Simulation summary

[MS0] V2HfSrO8 (P-3m1, trigonal) (remark: doubtful: it includes the strain energy of another functional's geometry): E_form = -3.00 eV per atom
[GGA-PBEsol] Cd3In2GaP3Se3 (Cm), -0.8% biaxial strain in the (010) plane: strain energy Es = 1.148 meV per atom, average in-plane stress (tensile positive) = -0.901 GPa
[HSE] MgSrBaTeO6 (Cm, monoclinic) (remark: doubtful): calculated VBM–CBM gap = 4.30 eV
[GAM] PbPt5 (Cmmm, orthorhombic), fixed Pt5Ga cell: DOS near EF (about ±0.2 eV) = 0.890 states/eV per atom
[vdW-DF3-opt1] L12 SnPd3 (Pm-3m, cubic), +3% (110) biaxial strain (remark: without LO-TO splitting): maximum zone-center phonon frequency (no LO-TO splitting) = 214 cm^-1
[rev-vdW-DF2] LiPt5 (P4/mmm, tetragonal): DOS near EF (about ±0.2 eV) = 1.404 states/eV per atom
[WC] BaPdGa (P-6m2): lowest ω_opt(Γ) (< 0 if imaginary) = 75.04 cm^-1
[r2SCAN+rVV10] BiSb3Se2Te4 (Pm, monoclinic) (remark: doubtful: it includes the strain energy of another functional's geometry): Sb2SeTe2–Bi2SeTe2 mixing energy (R-3m endmembers as reference) = 2.020 meV per atom
[HSE] MgRbSbI6 (P312, trigonal), 4 GPa: volume per atom = 37.5 Å3/atom
[PET-MAD-S 1.6+D3(BJ) (machine-learned potential)] LaHCl2 (R3m): volume per atom = 22.7 Å3/atom
[HSEsol] SnCa8GeP2 (I4/mmm, tetragonal): DOS near EF (about ±0.4 eV) = 0.328 states/eV per atom
[DFT-LDA] VZrI6 (P-31m, trigonal), 2 GPa (remark: not the ground state): highest spin moment of any atom = 1.988 Bohr magnetons
[r²SCAN] ZnBeS2 (P-4m2, tetragonal): hole effective mass (harmonic mean over directions) = 0.463 mₑ
[HSE] MoNbSi2 (Imm2, orthorhombic): E_form = -0.28 eV per atom
[BEEF-vdW] cubic antiperovskite Ca3GeO, [001] axis strained uniaxially by -0.75%: strain energy Es = 0.434 meV per atom, uniaxial stress (tension positive) = -0.737 GPa
[r²SCAN] Ta2TiBaO8 (C2/m, monoclinic) (remark: doubtful): hole effective mass (harmonic mean over directions) = 2.589 mₑ
[PET-MAD-S 1.6 (machine-learned potential)] PbLaSbO6 (P312, trigonal): bulk modulus = 125 GPa
[r²SCAN] ZnNiPt2 (Cmmm, orthorhombic): DOS near EF (about ±0.2 eV) = 0.888 states/eV per atom, average vF = 3.662 10⁵ m/s, direction-averaged Drude plasma frequency = 5.869 eV, directionally averaged resistivity–mean free path product = 6.883 10⁻¹⁶ Ω m²
[HSE] GaZnPdBa (R3m, rhombohedral): calculated VBM–CBM gap = 0.00 eV
[MACE-MPA-0 (machine-learned potential)] CuLa (P63/mmc, hexagonal): volume per atom = 25.6 Å3/atom
[r²SCAN] TaCoGe (P4/nmm), on the lattice of ZrCoGe: DOS near EF (about ±0.2 eV) = 0.449 states/eV per atom
[GGA-PBEsol] Rh3Al5 (Fmm2): E_form = -0.68 eV per atom
[sX-LDA] B2AsSb (R3m), +2.4% biaxial strain in the (0001) plane, other dimensions held: calculated minimum direct band gap = 1.320 eV
[r2SCAN+SOC] Zr3Ge3Ta2C2 (Fmmm) (remark: doubtful: the cell and its end members may not have kept one structure): Zr3TaC–Ge3TaC mixing energy (Pm-3m endmembers as reference) = -130.1 meV per atom